CuInMg2Se4 (Cm, No. 8); r²SCAN; volume: 25.5 Å³ per atom
BiIn2P (I-42d, No. 122); HSE06; formation energy: -0.16 eV per atom
Mn2O(PO4) (C2/c); r²SCAN+U; volume: 11.6 Å³ per atom
CsKTe3 (Cmc21, No. 36); HSE06; theoretical band gap: 1.07 eV
YWC2 (Pnma); r²SCAN; formation energy: -0.38 eV per atom
Ga2Hf5N3 (R-3m, No. 166); r²SCAN; density: 12.22 g/cm³; energy above competing phases: 49 meV/atom; cohesive energy: 6.53 eV/atom; states at Fermi level: 0.30 per eV per atom
AlSiCN (Pmc21); diffusion Monte Carlo on cohesion (with LDA's fixed nodes, against r²SCAN); correction by diffusion Monte Carlo to the cohesive energy: 0.03 eV per atom
SrSiO3 (Pm-3m); r²SCAN; shear modulus: 164 GPa; Young's modulus: 397 GPa